Calculated properties

[GLLB-SC] lead hafnium oxide (PbHfO3) (Amm2): hole mass (harmonic mean over directions) = 0.674 m_e